DFT (r2SCAN) gives Rh_Ce in ceria (CeO2) [No. 225] (remark: this charge state isn't settled) a distance from the Rh atom to its nearest neighbour, O (charge +7) of 1.89 Å, a displacement of the Rh atom from the lattice site (charge +7) of 0.58 Å, a distance from the Rh atom to its nearest neighbour, O (charge +6) of 1.89 Å and a displacement of the Rh atom from the lattice site (charge +6) of 0.51 Å.